First-principles data

SiH3OC(CH3)(CHC(CH3)(O)) adsorbed on Rh(111) | rev-vdW-DF2 (remark: this method missed its lab check; a lower, chelated state may have been missed; some starts fell apart, so it may be short-lived) | ΔE$_{ads}$ (negative for stable adsorption) -1.84 eV | formation energy referenced to gas-phase CH$_{4}$, H$_{2}$O, SiH$_{4}$ and H$_{2}$ 3.31 eV
acetylacetone (enol) adsorbed on hydroxylated bixbyite In2O3(111), with 3.4 bridging OH per nm², molecular adsorption, coverage 0.56 nm⁻² | r2SCAN+rVV10 (remark: not checked against measurements; at best metastable, as a reacted form is lower in r2SCAN+rVV10; a bond of the surface opens) | binding energy to the surface (negative if bound) -1.32 eV
SiH3(NMe2) adsorbed on bare monoclinic HfO2(-111), molecular adsorption, coverage 0.76 nm⁻² | RPA+rSE@PBEsol//r2SCAN+rVV10 (remark: not checked against measurements) | binding energy to the surface (negative if bound) -1.84 eV
SiI$_{3}$N(C(CH$_{3}$)(NCH$_{3}$))(CH$_{3}$) adsorbed on Ni/Si-terminated NiSi(111) | rev-vdW-DF2 (remark: this method missed its lab check; a lower, chelated state may have been missed; some starts fell apart, so it may be short-lived) | ΔE$_{ads}$ (negative for stable adsorption) -1.20 eV | formation energy against CH$_{4}$(g), NH$_{3}$(g), SiH$_{4}$(g), HI(g) and H$_{2}$(g) 0.63 eV
HfCl$_{4}$ adsorbed on α-cristobalite SiO$_{2}$(101) with 4.9 Si-H per nm², molecular adsorption, coverage 0.61 nm⁻² | RPA+rSE@PBEsol//r2SCAN+rVV10 (remark: not checked against measurements) | binding energy to the surface (negative if bound) -0.38 eV
InMe3 adsorbed on Si(111), with one H on each top Si atom, molecular adsorption, coverage 0.87 nm⁻² | r2SCAN+rVV10 (remark: not checked against measurements) | binding energy to the surface (negative if bound) -0.40 eV
EtSH adsorbed on bare rutile TiO2(110), coverage 0.87 per nm², intact | rev-vdW-DF2//r2SCAN+rVV10 (remark: not checked against measurements; depends on the slab's thickness) | binding energy to the surface (negative if bound) -1.06 eV
acetone adsorbed on bare Ge(100), with buckled dimers (p(2×2)), molecular adsorption, coverage 0.78 nm⁻² | RPBE-D3//r2SCAN+rVV10 (remark: the same calculation in r2SCAN+rVV10 missed its lab check) | binding energy to the surface (negative if bound) -0.42 eV
Mo(C$_{6}$H$_{6}$)$_{2}$ on O-terminated TiN(111), with 1 ML O in the next-layer N sites and 1/3 of the O atoms capped by H, molecular adsorption, coverage 1.08 nm⁻² | vdW-DF2 (remark: not checked against measurements; an idealized termination) | binding energy to the surface (negative if bound) -0.87 eV
Co(acac)2 adsorbed on Si-terminated CoSi2(111) precovered with 16.1 Si per nm², 1.49 nm² cell, acac: acetylacetonate | rev-vdW-DF2 (remark: this method missed its lab check on clean surfaces) | ΔE$_{ads}$ (negative for stable adsorption) -1.97 eV | coverage-induced change in adsorption energy from the clean surface (positive if weaker) 0.01 eV
HF adsorbed on AlN(0001) with NH$_{2}$ on 3/4 of the top Al atoms and NH$_{3}$ on the remaining 1/4, molecular adsorption, coverage 1.00 nm⁻² | r2SCAN+rVV10 (remark: not checked against measurements; the slab has an unscreened polarization field; at best metastable, as a reacted form is lower in r2SCAN+rVV10) | binding energy to the surface (negative if bound) -0.48 eV
SiMe3(OH) adsorbed on amorphous Al2O3 with 7.2 OH per nm², molecular adsorption, coverage 0.90 nm⁻² | HSE06-D3//r2SCAN+rVV10 (remark: not checked against measurements; one small patch, and a learned potential made the glass; the surface is metastable, as it has a lower form) | binding energy to the surface (negative if bound) -1.30 eV
SiMe4 adsorbed on amorphous Si3N4 with 4.3 NH2 and 4.3 NH per nm², molecular adsorption, coverage 0.86 nm⁻² | r2SCAN+rVV10 (remark: not checked against measurements; one small patch, and a learned potential made the glass; the surface is metastable, as it has a lower form) | binding energy to the surface (negative if bound) -0.46 eV
1,3-dimethylimidazol-2-ylidene adsorbed on bare Mo(110), molecular adsorption, coverage 0.89 nm⁻² | rev-vdW-DF2 (remark: the same calculation in r2SCAN+rVV10 missed its lab check) | binding energy to the surface (negative if bound) -3.40 eV
NH$_{3}$(ads) on Si$_{0.5}$Ge$_{0.5}$(100)-(2×1)-H, with two H per dimer, one on each atom, molecular adsorption, coverage 0.82 nm⁻² | RPA+rSE@PBEsol//r2SCAN+rVV10 (remark: not checked against measurements; one random arrangement of the alloy) | binding energy to the surface (negative if bound) -0.29 eV
TaCl5 adsorbed on a free sheet of graphene, coverage 0.77 per nm², intact | RPBE-D3//r2SCAN+rVV10 (remark: not checked against measurements) | binding energy to the surface (negative if bound) -0.46 eV